hydroxylated α-cristobalite SiO2(101) (single silanols, 4.9 OH/nm²), O atom (in Cl2HHfO2; bonded to O and Hf; accepting an H bond from O) of the adsorbed product of the step O-HfCl3* + H2O2 → O-HfCl2(OOH)* + HCl (earlier: HfCl4 binds at O-H and loses Cl as HCl), adsorbate coverage of 0.61 per nm²
functional: r2SCAN+rVV10
remark: the product may have lower forms
interatomic distance between bonded O atoms: 1.48 Å
O-Hf bond distance: 2.04 Å
H···acceptor distance of the hydrogen bond accepted from O: 1.86 Å
perpendicular height above the outermost heavy atom of the adsorbate-free substrate: 1.4 Å

monoclinic HfO2 [P21/c], Si on Hf's site next to interstitial O, charge 0, at a 4-fold site of O, C1 symmetry
functional: PBEsol at r2SCAN's lattice
bond length r(O–O) in the defect center: 1.435 Å
interatomic distance d_Si–O from the defect Si, averaged over 2 adjacent O atoms: 1.711 Å

amorphous InGaZnO4 with a surface OH density of 6.9 nm⁻², O atom (bonded to O, and to Ga of the surface) of intact adsorbed O3, adsorbate coverage of 0.86 per nm²
functional: r2SCAN+rVV10
remark: one small patch, and a learned potential made the glass; the surface is metastable, as it has a lower form; a bond of the surface opens
interatomic distance between bonded O atoms: 1.44 Å
oxygen–gallium bond distance to the surface: 1.86 Å
perpendicular height above the outermost heavy atom of the adsorbate-free substrate: 0.6 Å

ZnO, native oxygen interstitial, charge state 0, C1 symmetry, close to Cs
functional: HSE06 at r2SCAN's lattice
bond length r(O–O) in the defect center: 1.433 Å